## Nb3Se2Te4 in P3m1, no. 156
optB88-vdW results
remark: without LO-TO splitting
highest phonon wavenumber at q = 0 (without LO–TO splitting): 258 1/cm

## Cu3RhAl4 in Im-3m
HISS results
density of states within about 0.4 eV of the Fermi energy: 0.171 states/eV per atom
maximum zone-centre vibrational frequency of the computational cell: 334.0 1/cm

## Mg2AsP3 in C2, no. 5
DFT (PBEsol) results
cell volume per atom: 22 Å³/atom

## Cs2CaH2F2 in I4/mmm, no. 139, P = 4 GPa
PBE0+SOC results
frequency of the lowest Γ-point optical mode (negative values denote imaginary frequencies): 57.16 1/cm

## LuAl in Pm-3m, no. 221, [001] axis strained uniaxially by +1.6%
hybrid DFT (HSE06) results
density of states within about 0.2 eV of the Fermi energy: 0.345 states/eV per atom
⟨v_F⟩: 8.020 10⁵ m/s
strain-induced change in total energy: 1.122 meV atom⁻¹
stress along the uniaxial loading direction (positive for tension): 1.018 GPa

## Zr5Ta in P-62m, no. 189
hybrid DFT (HSE06) results
heat of formation: 0.1 eV atom⁻¹

## Zr2MnVPt4 in Cmmm, no. 65
DFT (PBEsol) results
remark: doubtful
heat of formation: -0.7 eV atom⁻¹

## K3AgBr3I in Cm, no. 8
PET-OMat-S (machine-learned potential) results
cell volume per atom: 38 Å³/atom